Calculated properties

According to SCAN+rVV10, Hf₂Zr₃BN₄ (C2/m, no. 12) (remark: doubtful: it includes the strain energy of another functional's geometry) has an energy of mixing from Hf5BN4 and Zr5BN4 in the I4/m structure of 2.291 meV/atom.